{"compound": "K2H(CN)", "space_group": "R3m", "system": "(10-14) surface", "method": "r²SCAN+rVV10", "specific surface energy [J m⁻²]": 0.2}
{"compound": "Ru2B", "space_group": "P-3m1", "system": "(01-13) surface", "method": "r2SCAN", "specific surface energy [J m⁻²]": 1.8}
{"compound": "Nb₃PdKO₉ (110) surface", "space_group": "Pnc2, No. 30", "method": "r2SCAN", "specific surface energy [J m⁻²]": 0.9}
{"compound": "FeGd₂SbO₇ (010) surface", "space_group": "Imma, No. 74", "method": "r²SCAN+U", "specific surface energy [J m⁻²]": 1.1}